N grain-boundary diffusion in the (10-12)[1-210] symmetric tilt GB of HCP Ru by r²SCAN (remark: this method missed its lab check) → energy of the substitutional N above the most stable state of N there 1.27 eV, energy of the interstitial N above the most stable state of N there 0.00 eV
N diffusion along the coincidence interface of Cu(111) with N-terminated WC-type TaN(0001), matched at 4:3 surface cells, rotated by 30°, TaN strained by -0.6% and -0.6% by r²SCAN (remark: this method missed its lab check; an idealized interface) → energy of the substitutional N above the most stable state of N there 0.15 eV, energy of the interstitial N above the most stable state of N there 0.00 eV
transgranular (lattice) diffusion of N in fcc Cu by PBEsol (remark: the same calculation in r2SCAN missed its lab check) → energy of the substitutional N above the most stable state of N there 0.87 eV, energy of the interstitial N above the most stable state of N there 0.00 eV